polar orthorhombic HfO2 (Pca2_1), complex formed by a F-for-O substitution and a Ti-for-Hf substitution (FO–TiHf), charge -1, spin 1, on the O site with 3 Hf at a mean 2.10 Å, about C1 symmetry, nucleus: Hf with 7 O at 2.06 to 2.29 Å, 3.48 Å from the atom with the most spin by PBEsol on HSE06 geometries (remark: the electron may be partly the host's own) -> net spin within the atom's Voronoi cell 0.011 electrons